Calculated properties

Q: What does r2SCAN give for monoclinic Li₃MgCd₂P₃ (C2/m)?
A: The magnetic moment is 0.00 μB per atom.

Task: estimate the LDA result for tetragonal KFe₂S₂ (I4/mmm).
Answer: magnetic moment 0.00 μB per atom

Q: What does r2SCAN give for ZnBeSi2O6 (C222)?
A: The magnetic moment is 0.00 μB per atom.

Q: What does r2SCAN give for hexagonal CaNi₂RhB₂ (P6/mmm)?
A: The magnetic moment is 0.00 μB per atom.

Q: What does r2SCAN give for orthorhombic KNaNi₂F₆ (Pmc2₁)?
A: The magnetic moment is 0.00 μB per atom.

Task: estimate the PBE result for MoPt2 (Immm).
Answer: magnetic moment 0.00 μB per atom

Q: What does r2SCAN+U give for triclinic Fe₂F₅ (P-1)?
A: The magnetic moment is 0.14 μB per atom.

Task: estimate the optB86b-vdW result for monoclinic SnP₆S (Cm).
Answer: magnetic moment 0.00 μB per atom

Task: estimate the r2SCAN result for hexagonal PrZn₃As₃ (P6₃/mmc) (remark: 4f moments left out).
Answer: magnetic moment 0.00 μB per atom

Task: estimate the HSE06 result for tetragonal potassium oxide (I4/m).
Answer: magnetic moment 0.00 μB per atom

Task: estimate the PBE result for Cs2CuMnS4 (Fddd).
Answer: magnetic moment 0.00 μB per atom

Task: estimate the r2SCAN result for orthorhombic UMoC₂ (Pnma) (remark: the magnetic order is undecided).
Answer: magnetic moment 0.00 μB per atom